Calculated properties

* Ga$_8$AsSb$_7$ [Amm2], $\mathrm{Ga_{i}}^{×}$, 32-atom cell, from the pure elements: PET-OMat-S (machine-learned potential) defect formation energy 1.27 eV
* Cu$_5$Pt$_3$ [Cmmm], $\mathrm{Cd_{Cu}}$ (site 1 of 3), 1 in 20: DFT-r2SCAN N(E) within ~0.4 eV of E$_F$ 0.603 states/eV per atom
* (1 0 0)-oriented NiTa$_2$Si$_2$ surface [C2/m], 8.3 Å film: DFT (LDA) N(E) within ~0.2 eV of E$_F$ 0.739 states/eV per atom
* Ga$_4$AgCu$_3$O$_8$ [R$\bar{3}$m]: DFT-r2SCAN hole effective mass m$_h$* harmonically averaged over directions 0.972 m_e